Computed values

According to r2SCAN, Ti₂Pt₃ (C2/m, monoclinic) has an intrinsic resistivity at 300 K of 81 micro-ohm cm.
At the r2SCAN level, RuPt₃ (I4/mmm, tetragonal) shows an intrinsic resistivity at 300 K of 11 micro-ohm cm.
According to r2SCAN, HfZr₃C₂As₂ (P3m1, trigonal) has an intrinsic resistivity at 300 K of 41 micro-ohm cm.
According to r2SCAN, SrPt₃Ga₂ (P6/mmm, hexagonal) has an intrinsic resistivity at 300 K of 10 micro-ohm cm.
At the r2SCAN level, AgPt (P4/nmm) shows an intrinsic resistivity at 300 K of 10 micro-ohm cm.
At the PBEsol level, InGeTe₂ (R3̄m, rhombohedral) shows an intrinsic resistivity at 300 K of 39 micro-ohm cm.
According to PBEsol, Nb₂AlC (R3̄m, rhombohedral) has an intrinsic resistivity at 300 K of 29 micro-ohm cm. Experimentally, Nb2AlC (P63/mmc) has a resistivity of 29.4 μΩ cm (ceramic).
According to PBEsol, Nb₂GaC (R3m, rhombohedral) has an intrinsic resistivity at 300 K of 18 micro-ohm cm.
At the PBEsol level, BaRhCu₂ (R3̄m, rhombohedral) shows an intrinsic resistivity at 300 K of 17 micro-ohm cm.
According to PBEsol, Ta₃ZrVN₅ (P3m1, trigonal) (at the lattice parameters of Ta₃NbVN₅) has an intrinsic resistivity at 300 K of 24 micro-ohm cm.
At the PBEsol level, CuRh₃ (P4/mmm, tetragonal) shows an intrinsic resistivity at 300 K of 6 micro-ohm cm.
At the PBEsol level, Ti₃HfCN₃ (I4mm, tetragonal) shows an intrinsic resistivity at 300 K of 18 micro-ohm cm.